We ran transition-state theory on ωB97M(2)//PBE0-D3(BJ) on the gas-phase reaction SiMe3(OEt) + H2O → SiMe3(OH) + EtOH (remark: not checked against measurements; the barrier from the reactants' complex may be much higher) and found that its log10 of the pseudo-first-order rate constant in s⁻¹ at 100 Pa of co-reactant and 200 °C is -12.2, its log10 of the pseudo-first-order rate constant in s⁻¹ at 100 Pa of co-reactant and 300 °C is -9.8 and its log10 of the pseudo-first-order rate constant in s⁻¹ at 100 Pa of co-reactant and 400 °C is -8.0.
When a Cl atom (in C2H6ClSi; bonded to Si) of reacted SiMe2Cl2 (split into C2H6ClSi (on Si) and Cl (on Si)) on pristine p(2×2)-reconstructed Si(100) with buckled dimers (coverage 0.85 per nm²) is calculated with PBEsol ΔSCF on r2SCAN+rVV10 geometries (remark: its lab check passed, but had no case like this; other products may be lower), the Cl 2p3/2 binding energy (referenced to the vacuum level of the adsorbate-free surface, calibrated to one measured line) is 204.33 eV.
When one He atom on free-standing monolayer h-BN with a triangular nine-atom hole (six B and three N) whose 9 rim atoms each carry one H is calculated with transition-state theory on rev-vdW-DF2 on r2SCAN+rVV10 geometries (remark: not checked against measurements; rough, by a factor of ten or more; no tunnelling), the log10 of the permeation rate per pore in s⁻¹ from the gas at 1 bar and 25 °C is 7.8 and the log10 of the permeation rate per pore in s⁻¹ from the gas at 1 bar and 400 °C is 8.0.
We ran transition-state theory on r2SCAN+rVV10 on one NO molecule in organosilicate glass (SiCOH) with CH2 as a quarter of its bridges (modelled as Si32C16O48H32) (remark: not checked against measurements; the glass is a bond-switching model; the search can miss sites where the gas takes an electron or reacts; uncertain by an order of magnitude or more; a real film may be far more permeable) and found that its log10 of the permeation coefficient in mol/(m·s·Pa) (low-pressure limit, 25 °C, median of 5 cells) is -21.2, its log10 of the permeation coefficient in mol/(m·s·Pa) (low-pressure limit, 200 °C, median of 5 cells) is -18.9 and its log10 of the permeation coefficient in mol/(m·s·Pa) (low-pressure limit, 400 °C, median of 5 cells) is -17.7.
We ran scalar-relativistic r2SCAN on the Ne + Rb system (two neutral atoms in free space) (lowest electronic state found) and found that its gap from the lowest to the next electron configuration found with the atoms 1 Å apart is 0.78 eV and its gap from the lowest to the next electron configuration found with the atoms 1.1 Å apart is 0.92 eV.
When tungsten nickel phosphide (WNiP₂) (space group P6₃/mmc, no. 194) is calculated with r2SCAN, the unit-cell edge length a is 3.332 Å and the lattice constant c is 11.169 Å.
When the gas-phase dissociative ionization e⁻ + TaO(OH) → TaO⁺ + OH + 2 e⁻ is calculated with r2SCAN-D4//ωB97X-D3(BJ) (remark: not checked against measurements), the thermodynamic threshold energy at 0 K is 12.92 eV.
We ran LAK on F_i in an m-HfO₂(010) stack with TiN(001) electrodes on both sides (2.3 Å inside the electrode from interface 1, 9.4×10¹³ per cm²) (remark: one site in one model; the defect moves or rebonds away from this site; not checked against measurements) and found that its formation energy at the Fermi energy of the electrode, using the F₂ molecule as the chemical potential reference is 1.01 eV.
When Ti replacing Hf in ordered Hf₀.₅Zr₀.₅O₂ (space group P2₁, no. 4) (an ordered alloy, with the pure elements as reservoirs) is calculated with HSE06 (remark: a hybrid suits this metal reservoir poorly; not checked against measurements), the formation energy with the Fermi level at midgap is 1.86 eV, the energetically most favorable charge state, Fermi level halfway between VBM and CBM is 0.00 e, the formation energy E_f of the defect with charge +2 for a Fermi level at the top of the valence band is -0.16 eV, the formation energy E_f of the defect with charge 0 for a Fermi level at the top of the valence band is 1.86 eV, the formation energy E_f of the defect with charge -1 for a Fermi level at the top of the valence band is 5.57 eV and the formation energy E_f of the defect with charge -2 for a Fermi level at the top of the valence band is 10.67 eV.
When polar orthorhombic ZrO₂ (space group 29) with a cation-site Si fraction of 3.12% (stress-free, one quasi-random Zr31SiO64 cell, lowest unconstrained path found for polarization reversal in 32 formula units) is calculated with r2SCAN+rVV10 (remark: not checked against measurements; the path passes a structure below both polar states), the ferroelectric switching barrier is 2.5 meV per formula unit.
When the reaction Ru(tmm)(CO)3 → Ru(tmm)(CO)2* + CO (Ru(tmm)(CO)3 = tricarbonyl(trimethylenemethane)ruthenium) on amorphous Ta₂O₅ with 4.7×10¹⁴ OH/cm² (1.27 nm² cell, gas at 10 Pa) is calculated with transition-state theory on HSE06-D3(BJ)//r2SCAN+rVV10 (remark: not checked against measurements; one patch of a glass that a learned potential made; the slab has a lower form), the Arrhenius activation energy for desorption of the gaseous product at 250 °C is 0.21 eV and the log10(k_des/s⁻¹) of the gaseous product at 250 °C is 12.3.
When a defect pair of Be replacing Ga and Zn replacing Ga in beta-gallium sesquioxide (space group C2/m, no. 12) (charge -1, at a 4-fold site of Ga and a 6-fold site of Ga, C1 symmetry) is calculated with PBEsol at r2SCAN's lattice, the average distance between the defect Be atom and 2 neighboring O atoms is 1.653 Å.
We ran ωB97X-D3(BJ) on gaseous ZnMe(SiCl3)⁺ (doublet, cation of: methyl(trichlorosilyl)zinc) and found that its r(Zn-C) is 1.988 Å, its r(Zn-Si) is 2.538 Å and its ∠C–Zn–Si is 180 °.
We ran RPBE on Pd_2 adsorbed on NH-for-N substituted TiN(111) (the next N layer fully replaced by NH) (lowest form found, unreacted with the surface) (remark: the same calculation in r2SCAN+rVV10 missed its lab check; this method wrongly makes the bulk metal magnetic; an idealized termination; the flat form isn't level) and found that its formation energy per atom with respect to bulk metal is 2.21 eV.
When adsorbed NH₂ on the (0001) surface of ruthenium (1.02 nm² cell) is calculated with optB88-vdW//rev-vdW-DF2 (remark: lies above a mixture of thinner and denser layers in rev-vdW-DF2), the ΔE_f per adsorbate at 5.9 nm^-2 vs. NH₃(g) and H₂(g), mean is -0.64 eV.
When interstitial H in amorphous In-Ga oxide (In:Ga = 1:1) (180-atom sample no. 6, Fermi level at the conduction band minimum, against ½H2) is calculated with DD-PBE0 (remark: a learned potential made the glass; the activation energy is too high, to judge by measurements), the E_form,min + E_mig (long-range), charge +1 is 0.86 eV.
We ran PBEsol on r2SCAN+rVV10 geometries on perovskite SrTiO3 with 1 Ti for Sr and 1 Sr vacancy in 4 formula units (lowest arrangement found, stress-free, space group P1, pseudocubic axes a ≤ b ≤ c) (remark: not checked against measurements) and found that its average strontium Born charge along a is 2.54 e, its average Born dynamical charge of Sr along b is 2.58 e, its mean strontium Born dynamical charge along c is 2.55 e, its average titanium Born charge along a is 5.68 e, its average Born dynamical charge of Ti along b is 5.52 e and its mean titanium Born dynamical charge along c is 4.83 e.
When Be replacing C in beta-carborundum (charge +4, Be relaxed off the site, like an interstitial beside a vacancy) is calculated with r2SCAN, the beryllium–silicon separation for the 7th closest Si in the combined coordination environment of Be and its unrelaxed site is 4.03 Å and the radial force constant for the 7th shortest Be–Si contact (counting Si atoms neighbouring Be or its unrelaxed site) is 1.1 eV/Å².
We ran RPBE + transition-state theory with r2SCAN vibrations on RhSi (space group Pnma) (0.2 at.% excess Si) (remark: the same calculation in r2SCAN missed its lab check on diffusion in compounds; a lower path may exist) and found that its activation energy for net-transport (not tracer) diffusion of Rh along the a axis at 300 °C is 2.94 eV, its log10 D_Rh (cm²/s) at 100 °C, ∥ a, net transport, not tracer is -41.8, its log10 D_Rh (cm²/s) at 300 °C, ∥ a, net transport, not tracer is -28.4 and its log10 D_Rh (cm²/s) at 400 °C, ∥ a, net transport, not tracer is -24.5.
When scission of surface-bound Rh(CH₂CHCH₂)(CO) into surface-bound Rh(CH₂CHCH₂) and CO on the Al/Rh termination of RhAl(110) is calculated with RPBE//rev-vdW-DF2, the E_a from the adsorbed reactant is 0.92 eV.
When HI(ads) + O(ads) → OH(ads) + I(ads) on Al/Sc-terminated Al₃Sc(111) is calculated with harmonic transition-state theory on RPBE//rev-vdW-DF2, the log10 of the forward reaction rate per site in s⁻¹ at unit coverages and 200 °C is 9.8, the log10 of the forward reaction rate per site in s⁻¹ at unit coverages and 300 °C is 10.1, the log10 of the forward reaction rate per site in s⁻¹ at unit coverages and 400 °C is 10.4 and the log10 of the reverse rate constant in s⁻¹ at 300 °C, per site at unit coverages is 5.7.
When the reaction Zn* + Ga(CH3)3(g) → [1 Ga in Zn's place, with 1 CH3 adsorbed]* + Zn(CH3)2(g) at a top Zn atom (originally bonded to 3 O) on clean w-ZnO(101̄0) (1.34 nm² cell) is calculated with HSE06-D3(BJ)//r2SCAN+rVV10 (remark: not checked against measurements), the reaction energy of the conversion is -1.07 eV.
We ran r2SCAN on an O atom (bonded to 1 In, 1 Ga and 1 Zn at 1.81 to 2.09 Å) in amorphous InGaZnO₄ generated with a cooling rate of 3 K/ps (defect-free, quenched sample 3) (remark: such values missed their lab check; a learned potential made the glass) and found that its nuclear quadrupole coupling constant C_Q of ¹⁷O is 4.92 MHz and its quadrupolar asymmetry parameter η_Q is 0.63.
We ran HISS on C in an interstitial position in beta-trisilicon tetranitride (net spin 1 μB at charge +1 and 2 μB at charge 0, in a metastable form at charge +1) (remark: from an extrapolated curve; such values missed their lab check) and found that its E_rel (q = +1, from the q = 0 geometry) is 2.13 eV.
We ran transition-state theory on rev-vdW-DF2//r2SCAN+rVV10 on the reaction AlMe3 → C3H8Al* + H* (by C-H scission; AlMe3 = trimethylaluminium) at a full inhibitor layer of butanethiol (bound by BuSH → C4H9* + S* + ½ H2; 2.7 per nm²) on bare W(110) (1.48 nm² cell, gas at 10 Pa) (remark: not checked against measurements; its electronic state is in doubt; the inhibitors move aside, over an unknown barrier; with estimated vibrations) and found that its log10 of the site-normalized net reaction rate in s⁻¹ at 150 °C, with competing channels neglected is -6.9, its log10 of the site-normalized net reaction rate in s⁻¹ at 250 °C, with competing channels neglected is -6.0 and its log10 of the site-normalized net reaction rate in s⁻¹ at 350 °C, with competing channels neglected is -5.3.
When the gas-phase dissociative electron attachment e⁻ + Ta(NEt2)2 → Ta(NEt2) + NEt2⁻ is calculated with PBE0-D3(BJ)//ωB97X-D3(BJ) (remark: not checked against measurements), the thermodynamic threshold energy at 0 K is 3.33 eV.
We ran scalar-relativistic r2SCAN on the Ge + Xe system (two neutral atoms in free space) (lowest electronic state found, head-on collision, by centre-of-mass energy) (remark: not checked against measurements) and found that its minimum interatomic separation R_min in a collision at 1 eV is 2.334 Å, its minimum interatomic separation R_min in a collision at 3 eV is 2.100 Å, its minimum interatomic separation R_min in a collision at 10 eV is 1.798 Å, its minimum interatomic separation R_min in a collision at 30 eV is 1.502 Å, its minimum interatomic separation R_min in a collision at 100 eV is 1.174 Å and its minimum interatomic separation R_min in a collision at 300 eV is 0.910 Å.
When Cu6/Cu(111) (lowest heaped or upright form) is calculated with r2SCAN+rVV10, the shortest Cu-Cu bond length in the cluster is 2.34 Å, the nearest-neighbour distance to surface Cu is 2.33 Å, the q_B(cluster) is 0.03 e, the cluster-projected net spin moment, Hirshfeld scheme is 0.0 μ_B and the cluster–support adhesion energy, E_adh (gas-phase cluster fixed in the adsorbed geometry as reference, positive for binding) is 9.16 eV.
When (Al, Ta)-codoped t-Hf₀.₅Zr₀.₅O₂ (P42/nmc) with dopants on 12.5% and 12.5% of cation sites, respectively (stress-free, one quasi-random Hf12Zr12Al4Ta4O64 cell) is calculated with r2SCAN+rVV10 (remark: the tetragonal cell is distorted, and is tetragonal only on average), the density is 8.006 g/cm^3 and the effective polar phonon frequency is 284 cm-1.
When the reaction H* + H* → H2(g) (recombinative desorption) at neighbouring atoms of two dimers in one row (Si-H and Si-H) on hydrogen-passivated silicon (001) 2×1 surface with one As neighbour in the top layer, at the nearest equivalent site not bonded to the reaction site (no H on As, 2.36 nm² cell) is calculated with transition-state theory on rev-vdW-DF2//r2SCAN+rVV10 (remark: r2SCAN+rVV10 missed its lab check on barriers), the log10 k (k in s⁻¹) at 400 °C is -1.3, the log10 k (k in s⁻¹) at 600 °C is 2.3, the log10 k (k in s⁻¹) at 800 °C is 4.5 and the log10 k (k in s⁻¹) at 1000 °C is 6.0.
When the aqueous reaction of [SbF₂(OH)₂]⁻ with H₂O to give [SbF₂(OH)₃]²⁻ and H⁺ is calculated with DLPNO-CCSD(T)/CBS//B3LYP-D4 plus ωB97M-V/SMD solvation with no outer waters and a literature proton hydration energy (remark: the same calculation in ωB97M-V/SMD missed its lab check; the method's mean absolute error on like measurements is 4.4 log units), the pKa value at 25 °C is 25.6.
When an F atom (bonded to B, and to Ru of the surface; one of 2 alike) of intact adsorbed BF3 on bare RuAl(110) (coverage 1.00 per nm²) is calculated with r2SCAN ΔSCF on r2SCAN+rVV10 geometries (remark: its lab check passed, but had no case like this), the F 1s core-electron binding energy (CEBE) from E_F on a scale anchored to one measured line is 685.79 eV.